First-principles data

Within LC-ωPBE-D3(BJ)/SMD//B3LYP-D4 with no outer waters and a literature proton hydration energy, the dissociation of aqueous [Pt(C₃H₄N₂)(H₂O)₃]²⁺ into [Pt(C₃H₄N₂)(OH)(H₂O)₂]⁺ and H⁺ (ligand, in any protonation state: pyrazole) (remark: the same calculation in ωB97M-V/SMD missed its lab check; the method's mean absolute error on like measurements is 4.1 log units) is found to have an acidity constant pK_a at 25 °C of 0.4. Within rev-vdW-DF2//r2SCAN+rVV10, the reaction O-H* + GeF4 → O-GeF3* + HF (first ligand exchange) on hydroxylated monoclinic HfO₂(1̄11) surface bearing 2.3 terminal OH and 2.3 bridging OH per nm² (A_cell = 1.31 nm²) (remark: r2SCAN+rVV10 missed its lab check on barriers) is found to have a ΔE‡ relative to separated reactants of -1.59 eV and an Ea,rev (from adsorbed products) of 0.60 eV. Within r2SCAN, Ge-doped Σ9 (221)[11̄0] symmetric tilt grain boundary in bcc Mo (1 solute atom per 0.89 nm²) (remark: this method missed its lab check) is found to have a minimum segregation energy over all sites, relative to a substitutional site in bulk Mo (negative if bound) of -1.28 eV. Within r2SCAN, an O atom (bonded to 3 In and 1 Ga; 2.66 Å from the defect) at an O vacancy with one H 2.3 Å away (charge -1; as H on metal; the missing O was bonded to 2 In and 2 Ga; the metals nearest to the vacant site are In at 1.8 Å, Ga at 2.2 Å, In at 2.4 Å, Ga at 2.4 Å and In at 2.8 Å) in amorphous oxide with a metal composition of In:Ga:Zn = 3:2:1 (remark: not checked against measurements; a learned potential made the glass; metals trap two of the electrons, and in HSE06 such forms are almost never as stable as charge +1; without the cell's charged background, about 0.2 eV higher per unit of positive charge; with the core hole its sign may differ) is found to have an O 1s BE shift (initial state only) vs. mean O BE of the defect-free film of 0.67 eV and an initial-state ΔBE(O 1s) vs. the same atom without the defect of 0.00 eV. The etch step *RuF2 + *F → RuF3(g) (the Ru is an adatom, and takes F from the terrace) on RuAl(110) with 1.0 F per nm² on its terrace (1.00 nm² slab cell) was studied in r2SCAN+rVV10 (remark: not checked against measurements; a higher saddle may lie on the way; r2SCAN+rVV10's magnetism here may be an artefact), where its energy barrier equals 0.95 eV and its Ea,rev (from the adsorbed products) equals 0.14 eV. Within r2SCAN+rVV10, Ni_3 cluster on Si(111):H with each top-layer Si atom bonded to one H (best structure found, including reacted configurations) (remark: this method missed its lab check; an atom lies within the surface; includes the cost of raising sunken adatoms to the surface; it reacts with the surface, and a lower structure may well be missing) is found to have a binding energy per atom relative to isolated adatoms (positive = bound) of 0.12 eV. the dissociation of adsorbed RuCl₂(CO)₃ into adsorbed RuCl(CO)₃ and Cl on NH-precovered Ru(0001) (7.9 NH per nm²) (slab cell with a surface area of 1.02 nm²) was studied in harmonic transition-state theory on RPBE//rev-vdW-DF2 (remark: the layer rearranges into a higher form than its reference, and a lower one may exist; the barrier may be too high, as the path starts above the reactants' lowest state; may be too fast, as any rise to the separated fragments isn't counted), where its base-10 logarithm of the forward reaction rate constant in s⁻¹ at 200 °C equals 7.7, its base-10 logarithm of the forward reaction rate constant in s⁻¹ at 300 °C equals 8.7 and its base-10 logarithm of the forward reaction rate constant in s⁻¹ at 400 °C equals 9.4. The Mg-Mg pair (Mg(Ga)–Mg(Ga)) in zincblende gallium(III) phosphide (charge -1, spin 1/2, about C2v symmetry, nucleus: P with 4 Ga at 2.36 to 2.37 Å, 7.71 Å from the atom with the most spin, mean of 2 alike) was studied in HSE06 (remark: probably depends on the cell's size; the isotropic part lacks core polarization), where its smallest-magnitude principal value of the ³¹P hyperfine tensor equals -1.99 MHz, its median-magnitude eigenvalue of A(³¹P) equals -2.43 MHz and its ³¹P principal hyperfine coupling constant (largest in magnitude) equals 29.5 MHz. Within r2SCAN+rVV10, polar orthorhombic (Pca21) Hf0.5Zr0.5O2 with La on 12.5% of the cation sites and compensating vacancies on 3.12% of the O sites ((111) film at 0% biaxial strain, one quasi-random Hf14Zr14La4O62 cell, lowest unconstrained path found for polarization reversal in 32 formula units) (remark: not checked against measurements; the saddle is unconfirmed; may be too low) is found to have a ferroelectric switching energy barrier of 63.8 meV per formula unit. A substitutional Zn impurity at the N site (Zn(N)) in tantalum mononitride (TaN) (space group P6̄m2) (rich limits from the elemental reference phases or the onset of spontaneous vacancy formation, neglecting secondary compound phases) was studied in r2SCAN (remark: not checked against measurements; may not be converged with the cell's size), where its defect formation energy of dissolved Zn, Ta-rich chemical potentials, bulk Zn reference equals 6.93 eV and its defect formation energy of dissolved Zn, N-rich chemical potentials, bulk Zn reference equals 9.58 eV. The reaction P-O + HBr → P-Br + H-O of one molecule with one P-O bond in phosphosilicate glass with one P to eight Si (modelled as Si32P4O74) (at one 1.54 Å bond picked as typical, with the attacked P bonded to 4 O, and the leaving O to 1 P and 1 Si at an angle of 157° to the bond) was studied in transition-state theory on r2SCAN+rVV10 (remark: not checked against measurements; the glass is a bond-switching model; rough, as the saddle's unstable mode wasn't resolved; no tunnelling or back reaction), where its log₁₀ A (pre-exponential factor A in s⁻¹, with zero-point correction, 25 °C) equals 10.7, its log₁₀ k (k in s⁻¹, from the reactant complex, 400 °C) equals -7.6, its log₁₀ k_eff (effective rate per bond in s⁻¹, equilibrium with 1 bar gas, 400 °C) equals -11.2, its log₁₀ A (pre-exponential factor A in s⁻¹, with zero-point correction, 400 °C) equals 11.0, its log₁₀ k (k in s⁻¹, from the reactant complex, 900 °C) equals 0.4 and its log₁₀ k_eff (effective rate per bond in s⁻¹, equilibrium with 1 bar gas, 900 °C) equals -4.2. Within HSE06, the vacancy-Cd pair (v(Ga)–Cd(Ga)) in wurtzite gallium(III) nitride (net spin moment: 0 μB for charge 0, 1 μB for charge -1, metastable defect configuration for charge -1) (remark: the same atoms are lower as another defect; such energies were too low in their lab check) is found to have an Eem^vert (e⁻ capture, initial q = 0) of 0.35 eV, a vertical defect-to-conduction-band transition energy, initial charge -1 of 2.32 eV, a vertical luminescence energy for valence-band hole capture, initial defect charge -1 of 0.89 eV and a vertical valence-band-to-defect transition energy, initial charge 0 of 2.87 eV.